SiO2(101) (α-cristobalite, 4.9 single silanols/nm²), band of the bend of CH bonded to two C (the 6th highest in wavenumber of 8 such; one mode per cell) at the reacting site after the step O-H* + SiPh(OMe)3 → O-SiPh(OMe)2* + MeOH, A_cell = 1.6 nm² | DFT-PBEsol (remark: not checked against measurements; another conformer than in r2SCAN+rVV10; the product may have lower forms; rough, from few k-points) | IR band intensity per simulation cell (sum over both field directions parallel to the surface) 0.1 km/mol